Compound, Case, Method, Remark, Adsorption energy with respect to half a free trimethylaluminium dimer [eV]
AlMe3 adsorbed on bare monoclinic HfO2(001), "molecular adsorption, coverage 0.95 nm⁻²", rev-vdW-DF2//r2SCAN+rVV10, "not checked against measurements; the surface is metastable, as it has a lower form; at best metastable, as a reacted form is lower in r2SCAN+rVV10", -1.54